| formula | space group | case | method | remark | E_surf [J m⁻²] |
|---|---|---|---|---|---|
| S6Y5 (010) | No. 12 | 11.5 Å slab | MACE-MPA-0 (machine-learned potential) | - | 1.2 |
| Co4Pd (10-11) | No. 166 | 4.4 Å slab | MEAM (force field) | - | 2.0 |
| Al2Mg2Zn3 (010) | No. 12 | 10.2 Å slab | r²SCAN+D4 | - | 1.1 |
| C49 Si2Ti (110) | - | 10.2 Å slab | hybrid DFT (HSE06) | doubtful: it includes the strain energy of another functional's geometry | 2.1 |
| CdHg4SSe4 | Imm2 | (010) surface, 6.5 Å film | DFT (PBEsol) | - | 0.3 |
| Be3Cd2Se3Te3Zn (10-10) | No. 157 | 12.2 Å slab | DFT (PBEsol) | - | 0.3 |
| InPt2Y2 (100) | No. 127 | 11.5 Å slab | DFT (r2SCAN) | - | 1.5 |
| NbAu | P4/mmm | (110) surface, 6.0 Å film | mBEEF | doubtful: it includes the strain energy of another functional's geometry | 1.8 |
| Pt5Ni | Cmmm | (010) surface, 17.4 Å film | hybrid DFT (HSE06) | doubtful: it includes the strain energy of another functional's geometry | 1.6 |
| Cl2INa (11-20) | No. 194 | 10.9 Å slab | MS0 | doubtful: it includes the strain energy of another functional's geometry | 0.1 |
| Ge5Te6 (110) | No. 12 | 17.5 Å slab | r²SCAN+rVV10+SOC | doubtful: it includes the strain energy of another functional's geometry | 0.3 |
| Mo2V7W2 (001) | No. 12 | 11.4 Å slab | DFT (PBEsol) | - | 3.2 |
| tetragonal AgO3Ta (101) | - | 8.0 Å slab | PET-OMAD-S (machine-learned potential) | - | 0.8 |
| Cl2H3Rb5 (100) | No. 12 | 6.2 Å slab | optB88-vdW | doubtful: it includes the strain energy of another functional's geometry | 0.4 |
| BiInNi3 (11-20) | No. 187 | 8.5 Å slab | DFT (LDA) | doubtful: it includes the strain energy of another functional's geometry | 1.1 |
| Ta2W (001) | No. 139 | 19.5 Å slab | DFT (r2SCAN) | - | 2.9 |
| Hf6In2N (0001) | No. 164 | 20.4 Å slab | DFT (LDA) | doubtful: it includes the strain energy of another functional's geometry | 2.0 |
| Ba3LaO4 (010) | No. 12 | 7.5 Å slab | r²SCAN+D3(BJ)-ATM | - | 0.9 |
| CNP2Ti4 (11-20) | No. 164 | 7.8 Å slab | DFT (LDA) | doubtful: it includes the strain energy of another functional's geometry | 2.6 |
| Ag2BaGeS4 (100) | No. 23 | 10.0 Å slab | DFT (r2SCAN) | doubtful: a label or description may not fit the structure that was computed | 0.4 |
| Cu2In (001) | No. 63 | 10.7 Å slab | hybrid DFT (HSE06) | doubtful: it includes the strain energy of another functional's geometry | 0.9 |
| pseudobrookite O5Sc2Ti (001) | - | 5.0 Å slab | DFT (LDA) | doubtful: it includes the strain energy of another functional's geometry | 1.7 |
| As2BGa (11-20) | No. 156 | 14.6 Å slab | DFT (LDA) | doubtful: it includes the strain energy of another functional's geometry | 0.5 |
| SnGeO4 | C2/m | (001) surface, 7.4 Å film | SevenNet-0+D3(BJ) (machine-learned potential) | - | 0.6 |